DFT results

crystal & space group & system & method & remark & result \\
\hline
YSc6InN8 & R3m, #160 & neutral missing Sc atom (v_Sc) (site 5 of 6), 48-atom supercell & MVS & doubtful: the moment doesn't fit the electron count, so bands are partly filled on this k-mesh & total magnetization of the cell 2.076 Bohr magnetons; maximum local spin moment 0.339 Bohr magnetons \\
MoO3-II & P21/m, #11 & Ga incorporated on the Mo sublattice (Ga_Mo), substitution level 1/8 & rVV10 & - & energy of substitution 4.9 eV \\
ZrCuAl(11-20) slab & P-6m2, #187 & 6.3-Å-thick slab & r2SCAN meta-GGA & - & calculated bandgap 0.0 eV \\
TiPt2S2Se4 & P-3m1 & neutral Pt-on-Ti antisite, 36-atom cell, from the pure elements & vdW-DF2 & doubtful: it includes the strain energy of another functional's geometry & defect formation enthalpy ΔHf 3.7 eV \\
V2MnSi6 & C222, #21 & - & r2SCAN meta-GGA & doubtful: it includes the strain energy of another functional's geometry & heat of formation -0.4 eV per atom \\
Zr2TiSnTe8 & P2/m, #10 & sheet, 2-layer & r2SCAN+D3(BJ) & - & work function 5.3 eV \\
BiAt & C2/m, #12 & Pb incorporated on the Bi sublattice (Pb_Bi) (5-fold site), substitution level 1/12 & HSE06+D3(BJ) & - & calculated widest band gap in the vicinity of the Fermi level 0.290 eV; calculated E_gap (HOMO-LUMO) 0.081 eV; maximum local spin moment 0.229 Bohr magnetons \\
In2Ga2SSe3 & Pm, #6 & sheet, 2-layer & HSEsol & - & calculated bandgap 2.0 eV \\